Computed values

Formula	Symmetry	Case	Method	Remark	Result
AuAlS2(110)	P2/c, #13	6.3 Å film	optPBE-vdW	-	ionization potential 6.80 eV
CuFeBr2I2	P1, #1	Te incorporated on the I sublattice (site 1 of 2), 1 in 8	DFT (PBEsol)	-	net spin moment of the cell 1 μB; largest spin moment on one atom 3.464 μB
Ti2NbNi3Cu3Al3	Imm2, #44	-	MACE-MPA-0 (machine-learned potential)	-	transverse speed of sound in a polycrystal 2.963 km/s; elastic Debye temperature 417.0 K
Ba2CuO3	Immm	(100) surface, 3.8 Å film	HSE06 hybrid DFT	doubtful: it includes the strain energy of another functional's geometry	surface energy 0.63 J/m²
ordered Ta1.25Nb0.75O3	P1, #1	-	r2SCAN meta-GGA	-	formation energy -2.65 eV per atom
ZrMn4In	F-43m, #216	-	PBEsol+DMFT	-	largest lasting moment of a d shell in the paramagnet 3.045 μB; largest instantaneous moment of a d shell 3.359 μB
Pt5Ni(10-10)	P-62m, #189	12.2 Å film	r2SCAN meta-GGA	-	density of states within about 0.2 eV of the Fermi level 1.152 states/eV per atom; spin polarisation near the Fermi level -31.84 %; largest spin moment on one atom 1.227 μB
HP2-SiS2	-	Li incorporated on the Si sublattice (site 2 of 3), 1 in 12	TASK	-	calculated widest gap near the Fermi level 2.204 eV; calculated gap between filled and empty levels 0.830 eV